First-principles data

Ti-Re-Mo compound Ti₅ReMo₂ in No. 25; PET-OMAD-S (machine-learned potential); isotropic aggregate VS 2.261 km s⁻¹; Debye temperature derived from elastic moduli 302.9 K
Mg2CdHgTeSe3 in P1; PET-OMAD-S (machine-learned potential); isotropic aggregate VS 1.532 km s⁻¹; Debye temperature derived from elastic moduli 167.9 K
Co₂GeLaScSi in No. 44; DFT (PBEsol); isotropic aggregate VS 2.286 km s⁻¹; Debye temperature derived from elastic moduli 291.5 K
Co-Ru-Ag-Cu compound CoRuAg₃Cu₃ in No. 10; MACE-MPA-0 (machine-learned potential); isotropic aggregate VS 2.161 km s⁻¹; Debye temperature derived from elastic moduli 296.2 K